| formula | symmetry | functional | remark | result |
|---|---|---|---|---|
| triclinic copper tungstate | - | MS-PBEl | - | density of states N(E) averaged over approximately E$_F$ ± 0.4 eV 0.348 states/eV per atom |
| AlFe$_3$U$_2$ | P6$_3$/mmc | PBEsol+SOC | doubtful | density of states N(E) averaged over approximately E$_F$ ± 0.4 eV 1.611 states/eV per atom; maximum site-projected spin moment 0.929 μ_B; maximum magnitude of the site-projected orbital moment 0.288 μ_B |
| Ni2AgPb | P4/mmm | GGA-PBEsol | - | density of states N(E) averaged over approximately E$_F$ ± 0.4 eV 0.613 states/eV per atom; ω$_{max}$(Γ) of the simulation cell 198.8 cm^-1; ΔE relative to I4/mmm 32.56 meV per atom |
| TaW$_3$S$_6$Se$_2$ | P3m1 | LDA | - | density of states N(E) averaged over approximately E$_F$ ± 0.4 eV 0.192 states/eV per atom |